Calculated properties

monoclinic SnGe3STe3 (space group Pm) | r2SCAN (remark: without LO-TO splitting) | ω_max(Γ) 223 cm⁻¹
hexagonal GeSiC2 (space group P-6m2), uniaxial strain ∥ [11-20]: +0.5% | rev-vdW-DF2 (remark: without LO-TO splitting) | ω_max(Γ) 909 cm⁻¹
KO2F2 (space group C2/m) | AM05 (remark: doubtful: it relaxed to a cell whose proportions differ from the given one's by over 8%; without LO-TO splitting) | ω_max(Γ) 1576 cm⁻¹
tetragonal Ti2Pt2Ni2InAl (space group P-4m2), at 6 GPa | r2SCAN (remark: without LO-TO splitting) | ω_max(Γ) 346 cm⁻¹
GaSnO3 (space group P-31m) | PET-OMat-S (machine-learned potential) (remark: without LO-TO splitting) | ω_max(Γ) 630 cm⁻¹
VSiW (space group I4mm) | PBEsol (remark: doubtful: differences from other cells or methods may come from unequal k-meshes, smearings or other settings; without LO-TO splitting) | ω_max(Γ) 357 cm⁻¹
monoclinic SrY2F8 (space group C2/m), uniaxial strain ∥ [001]: -0.5% | PBEsol (remark: without LO-TO splitting) | ω_max(Γ) 452 cm⁻¹
rhombohedral Pb3MgSe2Te2 (space group R3m) | PBEsol (remark: without LO-TO splitting) | ω_max(Γ) 209 cm⁻¹